First-principles data

hybrid DFT (HSE06) run on 4H-silicon carbide, boron-sulfur pair (BC–SC), in its lowest form at each charge (remark: not checked against measurements) finished: relaxation volume (charge +1, Fermi level at the valence band top) = 14.2 Å³, relaxation volume (charge +1, Fermi level at the conduction band bottom) = 14.6 Å³, slope of the formation energy with tensile biaxial strain in the (001) plane (charge +1, Fermi level at the valence band top) = -416 meV/%, slope of the formation energy with tensile strain under uniaxial stress along [100] (charge +1, Fermi level at the valence band top, minimum over orientations) = -165 meV/%, slope of the formation energy with tensile strain under uniaxial stress along [100] (charge +1, Fermi level at the valence band top, maximum over orientations) = -164 meV/%
DFT (r2SCAN) run on near-interface V_Si in the Hf₀.₅Zr₀.₅O₂/SiO₂/Si(001) gate stack, 7.2 Å into the Si from interface 1, the upper (001) face of Si against SiO2, at a site bonded to 4 Si (remark: one site in one model; a nearby site is lower; a lower state of another sort isn't counted; the same calculation in HSE06 missed its lab check) finished: transition level above valence band of Si (+1/0) = 0.09 eV
DFT (r2SCAN) run on rhodium aluminide [No. 221], vacancy-assisted magnesium migration, on Rh's site, paired with a vacancy of Rh finished: Bader charge of Mg (at the transition state) = 1.58 e, magnetic moment of Mg (at the transition state) = 0 μB, relaxation volume (at the transition state) = 7.8 Å³, shortest Mg-Al distance (at the transition state) = 2.57 Å, shortest Mg-Rh distance (at the transition state) = 2.86 Å
rev-vdW-DF2 run on gaseous Mo(C5H4tBu)2H2, from the crystal with space group P-1, 2 formula units per primitive cell finished: lowest harmonic wavenumber = 26 cm-1
HSE06 on r²SCAN geometries run on heavily selenium-doped AlN (P63mc, 2.78% of the nitrogen replaced, 1.3×10²¹ dopant atoms/cm³), periodic array of neutral dopants, at the undoped r2SCAN lattice, site symmetry m, no spin-orbit coupling (remark: not checked against measurements) finished: calculated band gap of the undoped host = 5.582 eV
rev-vdW-DF2 run on WO₂Cl₂* on Si-terminated tetragonal WSi₂(112) with O* preadsorbed at 12.9 nm⁻², 1.24 nm² cell (remark: this method missed its lab check on clean surfaces; the surface itself rearranges; an adsorbed state may be short-lived; it may split as it lands; may include a further rebuilding of the surface) finished: adsorption energy (negative if bound) = -1.06 eV
DD-PBE0 on HSE06 geometries run on germanium, bismuth-carbon pair (BiGe–CGe), at the measured lattice, charge 0, spin 1/2, about C3v symmetry, nucleus: Bi with 1 C at 2.56 Å and 3 Ge at 2.71 to 2.72 Å, part of the defect, 2.56 Å from the atom with the most spin (remark: the isotropic part lacks core polarization) finished: isotropic ²⁰⁹Bi hyperfine coupling a = 6317 MHz, axial ²⁰⁹Bi hyperfine coupling b (A∥ = a + 2b) = 3.35 MHz
hybrid DFT (HSE06) run on monoclinic zirconia [No. 14], calcium-niobium pair (CaZr–NbZr), in its lowest form at each charge (remark: not checked against measurements) finished: change in formation energy at a hydrostatic volume change of -1.5% (charge -1, Fermi level at the valence band top) = 67 meV, change in formation energy at a hydrostatic volume change of +1.5% (charge -1, Fermi level at the valence band top) = -65 meV, change in formation energy at -2% biaxial strain in the (001) plane (charge -1, Fermi level at the valence band top) = 190 meV, change in formation energy at +2% biaxial strain in the (001) plane (charge -1, Fermi level at the valence band top) = -177 meV, change in formation energy at -1% strain under uniaxial stress along [100] (charge -1, Fermi level at the valence band top) = 53 meV, change in formation energy at +1% strain under uniaxial stress along [100] (charge -1, Fermi level at the valence band top) = -56 meV
HISS run on rutile germanium dioxide [No. 136], mercury-on-germanium substitution (HgGe), net spin 0 μB at charge +2 and 1 μB at charge +1 (remark: such values missed their lab check) finished: vertical emission energy if radiative (electron capture at charge +2) = 3.55 eV, vertical photoionization energy (hole release from charge +2) = 1.49 eV
DFT (r2SCAN) run on missing oxygen atom near the interface of o-Hf₀.₅Zr₀.₅O₂(100) on a-Al₂O₃, 1.3 Å into the amorphous Al2O3 from interface 1, at a site bonded to 3 Al (remark: one site in one model; a metastable level in HSE06; includes a wider rearrangement of the stack; not converged with the cell's size; a lower structure may be missing; the same calculation in HSE06 missed its lab check) finished: transition level above valence band of orthorhombic Hf0.5Zr0.5O2 (+2/+1) = 3.35 eV
rev-vdW-DF2//r²SCAN+rVV10 run on clean InP(111)A-2×2, neutral C atom on P's site, 1.80 nm² cell (remark: r2SCAN+rVV10 missed its lab check; a carrier lies partly on the slab's underside) finished: segregation energy from the sixth atomic layer to the second atomic layer (a threefold site) (negative if favourable) = 0.46 eV, segregation energy from the sixth atomic layer to the fourth atomic layer (negative if favourable) = 0.11 eV
r²SCAN molecular dynamics run on clean monoclinic HfO₂(1̄11) surface, recoil ejection of O from the surface, kick along the outward normal to the O atom, which has 4 O-Hf bonds to the surface and lies 1.94 Å below the highest atom, 1.31 nm² cell at 0 K, one trajectory after a recoil of 13.7 eV finished: greatest force pulling the O back = 5.36 eV/Å, rise of the O at the greatest force = 1.78 Å, angle of its flight from the normal (as the O comes clear) = 28 degrees, kinetic energy of its lateral motion (as the O comes clear) = 0.33 eV, kinetic energy of the slab (as the O comes clear) = 1.68 eV, largest displacement in the slab (as the O comes clear) = 0.31 Å
harmonic transition-state theory on optB88-vdW//rev-vdW-DF2 run on the reaction MoOCl4* → MoCl4* + O* on Si-terminated Mo3Si(110) precovered with 17.7 Mo per nm², 1.35 nm² cell (remark: the same calculation in rev-vdW-DF2 missed its lab check on clean surfaces' barriers; an adsorbed state may be short-lived; it may split as it lands; the saddle has no imaginary mode on a rigid slab; may be too fast, as any rise to the separated fragments isn't counted; a reactant or product has no intact minimum) finished: log10 of the forward rate constant in s⁻¹ (200 °C) = 10.8, log10 of the forward rate constant in s⁻¹ (300 °C) = 11.1, log10 of the forward rate constant in s⁻¹ (400 °C) = 11.3
PBEsol on HSE06 geometries run on wurtzite AlN [P63mc], Ge on Al's site next to Zr on Al's site, charge +1, spin 1/2, about Cs symmetry, nucleus: Al with 4 N at 1.85 to 1.90 Å, 3.2 Å from the atom with the most spin, mean of 2 alike (remark: this charge is never the stable one; the sign means little, as η is near 1) finished: quadrupole coupling eQVzz/h of ²⁷Al = 2.62 MHz
rev-vdW-DF2 run on dissociation of adsorbed CH₃CH₂CHC into adsorbed CH₃CHCHC and H on Si/Ti-terminated C54 TiSi₂(131) (a < b < c setting) finished: C-H distance in the transition state (breaking bond) = 1.60 Å, magnitude of the transition state's imaginary frequency (rigid slab) = 804 cm-1, net Bader charge on the adsorbate in the transition state = -1.70 e, zero-point correction to the forward barrier = -0.16 eV
ωB97M-V without VV10//ωB97X-D3(BJ) run on gaseous CrCp(CO)2(NO), name: dicarbonyl(cyclopentadienyl)(nitrosyl)chromium (remark: not checked against measurements) finished: mean static electronic polarizability = 18.8 Å³
r²SCAN molecular dynamics run on (110) surface of tungsten, initially bare, with 1.2 oxygen atoms added per square nanometer, recoil ejection of W from the surface, kick along the outward normal to the W atom, which has 10 W-W and 1 W-O bonds to the surface and lies 1.16 Å below the highest atom, 0.85 nm² cell at 0 K, one trajectory after a recoil of 11.45 eV finished: gain in potential energy (at 159.25 fs) = 9.66 eV, gain in potential energy (at 207.25 fs) = 9.97 eV, gain in potential energy (at 261.25 fs) = 10.12 eV
harmonic transition-state theory on r²SCAN+rVV10//rev-vdW-DF2 run on dissociation of adsorbed AlI₃ into adsorbed AlI₂ and I on PF₃-precovered Al/Co-terminated CoAl(110) (3.3 PF₃/nm²), 0.91 nm² cell (remark: the same calculation in rev-vdW-DF2 missed its lab check on clean surfaces' barriers; the layer rearranges into a higher form than its reference, and a lower one may exist; the slab's lower magnetic state isn't used; may be too fast, as any rise to the separated fragments isn't counted) finished: log10 of the reaction probability per collision from the gas (300 °C, if the layer doesn't block it) = 0.0
ωB97M-V/C-PCM//B3LYP-D4 with no outer waters and a literature proton hydration energy run on dissociation of aqueous [Sc(C₂H₅O₇P₂)(H₂O)₄] into H⁺ and [Sc(C₂H₅O₇P₂)(OH)(H₂O)₃]⁻, ligand, in any protonation state: 1-hydroxyethane-1,1-diphosphonate (remark: the same calculation in ωB97M-V/SMD missed its lab check) finished: pKa at 25 °C = 2.5
HSE06 on r²SCAN geometries run on SiO2, recoiling O atom, α-quartz structure, bonded to 2 Si, 180-atom cell at 0 K, kicked about 3° off the line of one of its bonds, towards that neighbour, 3° from pointing at a bonded neighbour, 71° from the c axis, on a line that passes 0.1 Å from the Si atom 1.6 Å ahead, one trajectory after a recoil of 51.4 eV (remark: not checked against measurements; the pseudopotentials are a few % off in the closest collision) finished: potential energy over the perfect crystal's (at the trajectory's highest frame) = 39.81 eV
DFT (r2SCAN) run on ZrO₂:Ti (Pca2₁, Ti on 12.5% of cation sites), (001) film at -2% biaxial strain, one quasi-random Zr28Ti4O64 cell, uniform polarization reversal through the tetragonal structure (remark: the same calculation in r2SCAN+rVV10 missed its lab check; real films switch at far lower fields) finished: intrinsic coercive field from the path's steepest slope (forward) = 10.6 MV/cm, intrinsic coercive field from the path's steepest slope (backward) = 13.7 MV/cm
r²SCAN ΔSCF on r²SCAN+rVV10 geometries run on adsorbate-free Mo (110) facet, N atom (bonded to 2 C and Hf) of intact adsorbed Hf(NEtMe)4, coverage 0.65 per nm² (remark: its lab check passed, but had no case like this; the hole is probably overscreened in this small cell; a charge-transfer final state, so the main line may lie higher) finished: core-level N 1s binding energy (from the Fermi level, calibrated to one measured line) = 398.16 eV
HSE06 ΔSCF on r²SCAN geometries run on amorphous Ga-Zn mixed oxide with a molar Ga-to-Zn ratio of 1:2, Ga atom (with a share of the trapped electrons; neighbours O at 1.89, 1.93 and 1.96 Å; nearest metal Ga at 2.52 Å; 1.64 Å from the defect) at an O vacancy with one H 2.8 Å away (charge -1; as H on metal; the missing O was bonded to 3 Ga; the metals nearest to the vacant site are Ga at 1.5 Å, Ga at 1.6 Å, Ga at 2.5 Å, Zn at 3.3 Å and Zn at 3.7 Å) (remark: not checked against measurements; a learned potential made the glass; metals trap two of the electrons, and in HSE06 such forms are almost never as stable as charge +1; without the cell's charged background, about 0.2 eV higher per unit of positive charge) finished: core-level Ga 2p binding-energy shift (relative to its element's mean in the defect-free film) = -0.15 eV
HSE06 on r²SCAN+rVV10 geometries run on freestanding rutile-type SnO₂ (P42/mnm) nanosheet with (101) faces and a thickness of 2 cation layers, bare (remark: this method missed its lab check; the k-mesh can miss a band edge) finished: ionisation energy (from the bulk band edge, mean of both faces) = 8.79 eV